crystal  symmetry  system  theory  remark  result
Mn2InB2  Cmmm  +5.4% shear strain between [001] and [100]  PBEsol  -  ⟨d_NN⟩ 2.041 Å; d_min(In–first shell) 2.620 Å
LuTaPtZn  P4mm  on the lattice of ScTaPtZn  r2SCAN  -  ⟨d_NN⟩ 2.769 Å; ⟨d⟩ from the Lu site to its 14 NNs 3.051 Å
ScBiFe2O6  R3  +4.5% biaxial strain in the (0001) plane, other dimensions held  PBEsol  doubtful: the run may have ended in a false, metastable or unconverged electronic or spin state  ⟨d_NN⟩ 2.027 Å; d_min(Bi–first shell) 2.351 Å; maximum first-shell Bi–neighbour separation r_max 2.371 Å
ZrTi2N2O  I4mm  +1.5% biaxial strain in the (100) plane, other dimensions held  PBEsol  -  ⟨d_NN⟩ 2.116 Å; d_min(O–first shell) 2.163 Å; maximum first-shell O–neighbour separation r_max 2.315 Å